r²SCAN run on Cs2NbO4Rb (space group I-42m, #121) finished: directional harmonic mean hole mass ⟨1/mh*⟩⁻¹ = 2.240 m_e, Hill shear modulus = 5.21 GPa, VRH-averaged elastic modulus E = 14.74 GPa, elastic modulus C11 = 35.09 GPa, elastic modulus C12 = 23.26 GPa
r²SCAN run on Cu6MoS4Se4Sn (space group Imm2, #44) finished: directional harmonic mean hole mass ⟨1/mh*⟩⁻¹ = 0.390 m_e
r²SCAN run on Cd4HgSSe4 (space group R3m, #160) finished: directional harmonic mean hole mass ⟨1/mh*⟩⁻¹ = 0.184 m_e
r²SCAN run on SrPbS2 (space group P4/mmm) finished: directional harmonic mean hole mass ⟨1/mh*⟩⁻¹ = 0.150 m_e
optB86b-vdW run on GeS6Se2Sn3 (space group P3m1, #156) finished: directional harmonic mean hole mass ⟨1/mh*⟩⁻¹ = 0.509 m_e
r²SCAN run on STeTlY (space group R3m, #160) finished: directional harmonic mean hole mass ⟨1/mh*⟩⁻¹ = 0.340 m_e
PBEsol run on GeO6PbTe (space group P312, #149) finished: directional harmonic mean hole mass ⟨1/mh*⟩⁻¹ = 0.652 m_e, Hill shear modulus = 50.58 GPa, VRH-averaged elastic modulus E = 131.6 GPa, elastic modulus C11 = 240.8 GPa, elastic modulus C12 = 110.3 GPa
LDA run on Ag2CaSe2 (space group P-3m1, #164) finished: directional harmonic mean hole mass ⟨1/mh*⟩⁻¹ = 0.185 m_e, Hill shear modulus = 26.21 GPa, VRH-averaged elastic modulus E = 69.74 GPa, elastic modulus C11 = 108.2 GPa, elastic modulus C12 = 55.01 GPa
SG4 run on BaBr4Cs2I2Mg (space group I4/mmm, #139) finished: directional harmonic mean hole mass ⟨1/mh*⟩⁻¹ = 1.421 m_e
TASK run on AgLiNaP (space group F-43m, #216) finished: directional harmonic mean hole mass ⟨1/mh*⟩⁻¹ = 0.237 m_e
r2SCAN+D3(BJ)-ATM run on ClO3ScSr2 (space group P4/nmm, #129) finished: directional harmonic mean hole mass ⟨1/mh*⟩⁻¹ = 1.706 m_e
r²SCAN run on InLaSe2 (space group Pmn21, #31) finished: directional harmonic mean hole mass ⟨1/mh*⟩⁻¹ = 0.320 m_e
mTASK run on As2Cs2Ga2O (space group C2/m, #12) (remark: doubtful) finished: directional harmonic mean hole mass ⟨1/mh*⟩⁻¹ = 0.588 m_e
r2SCAN+D3(BJ) run on BaO6PtS (space group P312, #149) finished: directional harmonic mean hole mass ⟨1/mh*⟩⁻¹ = 3.037 m_e
r²SCAN run on AlCu2InS3Se (space group P1, #1) finished: directional harmonic mean hole mass ⟨1/mh*⟩⁻¹ = 0.552 m_e
TPSS run on zinc silicon nitride (ZnSiN2) (space group I-42d, #122) finished: directional harmonic mean hole mass ⟨1/mh*⟩⁻¹ = 1.129 m_e